Simulation summary

In the lab, Mo3Ge (Pm-3n) shows a density of 9.7 g/cm³ (cubic). We ran PBEsol on A15 Mo3Ge [Pm-3n] and found that its density is 10.13 g/cm^3, its ΔE vs. competing phases is -85 meV per atom and its electronic DOS g(EF) is 0.48 per eV per atom.
We ran r2SCAN on AlGaOs [Fdd2] and found that its density is 11.42 g/cm^3, its ΔE vs. competing phases is 22 meV per atom and its E_coh is 5.25 eV/atom.
When cesium tellurite [P-3] is calculated with r2SCAN, the density is 4.59 g/cm^3, the ΔE vs. competing phases is -122 meV per atom and the E_coh is 3.64 eV/atom.
When AlGaAgP5 [I-4] is calculated with r2SCAN, the density is 3.76 g/cm^3, the ΔE vs. competing phases is 84 meV per atom and the E_coh is 3.54 eV/atom.